Computed values

Calculations on AuTe2Cl (Cmcm, No. 63) with HSE06 hybrid DFT yield a theoretical band gap of 0.00 eV. Calculations on GaGeAsSe (P-3m1, No. 164) with r2SCAN+rVV10 yield a volume of 24.5 Å³ per atom. With r2SCAN+U, we obtain for Co3F10 (P-1, No. 2) a density of 3.63 g/cm³ and an energy above competing phases of 11 meV/atom. Calculations on BaCaGe (Pnma) with r2SCAN+rVV10 yield a density of 4.22 g/cm³, an energy above competing phases of -36 meV/atom and a cohesive energy of 3.57 eV/atom. Calculations on HgCoSe2 (I-42d, No. 122) with r2SCAN meta-GGA yield a largest atomic moment of 2.26 μB, a magnetisation of 0.00 T and a lead of parallel spins over the best other order of -133 meV per magnetic atom. Calculations on K3NaNi2As4 (Pmmn, No. 59) with HSE06 hybrid DFT yield a theoretical band gap of 1.34 eV. Calculations on Ra2PtI2 (Pnma, No. 62) with r2SCAN+rVV10 yield a density of 7.36 g/cm³, an energy above competing phases of 85 meV/atom and a cohesive energy of 3.92 eV/atom. With HSE06 hybrid DFT, we obtain for Lu3O4I (P4/mmm, No. 123) a formation energy of -3.18 eV per atom. With r2SCAN meta-GGA, we obtain for Ag2VO4 (C2/m, No. 12) a theoretical least direct gap of 0.34 eV. Calculations on NbTe2Br2 (C2/m) with r2SCAN+rVV10 yield a volume of 29.3 Å³ per atom. Calculations on RhTeCl (P-3m1, No. 164) with r2SCAN+rVV10 yield a volume of 23.3 Å³ per atom. With r2SCAN meta-GGA, we obtain for La3GdO6 (P3m1, No. 156) a density of 7.01 g/cm³, an energy above competing phases of 21 meV/atom and a cohesive energy of 6.96 eV/atom. With r2SCAN+rVV10, we obtain for EuICl (P4/nmm, No. 129) a net magnetic moment of 2.33 μB per atom. With r2SCAN meta-GGA, we obtain for CsRbPtP2 (Cmcm, No. 63) a theoretical band gap of 0.97 eV. Calculations on A15 Ti3Ir (Pm-3n) with DFT (PBE) yield a density of 8.84 g/cm³, an energy above competing phases of -36 meV/atom, a cohesive energy of 6.37 eV/atom and a states at Fermi level of 1.53 per eV per atom. Calculations on GdMgAu2 (P6_3/mmc, No. 194) with DFT (PBE) yield a formation energy of -0.77 eV per atom. With DFT (PBE), we obtain for Ti3Sn (Pm-3m, No. 221) a density of 6.02 g/cm³, an energy above competing phases of 37 meV/atom, a cohesive energy of 5.02 eV/atom and a states at Fermi level of 1.30 per eV per atom. In experiments on Ti3Sn (P63/mmc), the density is 6 g/cm³. Calculations on K2Y2GeTe5 (R3m) with r2SCAN+rVV10 yield a net magnetic moment of 0.00 μB per atom. Calculations on K8Li8Cd3S11 (I-4m2, No. 119) with r2SCAN+rVV10 yield a formation energy of -1.30 eV per atom. With DFT (PBE), we obtain for NbMnSi (P-62m) a net magnetic moment of 0.12 μB per atom. With DD-r2SCANH with spin-orbit coupling, we obtain for Li2SrH4 (Cmmm, No. 65) a theoretical band gap of 2.88 eV. Calculations on Rb2AgVS4 (Fddd, No. 70) with DFT (PBE) yield a net magnetic moment of 0.00 μB per atom. Calculations on LaNiZn (P-62m, No. 189) with DFT (PBE) yield a volume of 20.1 Å³ per atom. With r2SCAN+rVV10, we obtain for NbTcO4Cl4 (Amm2) a net magnetic moment of 0.00 μB per atom.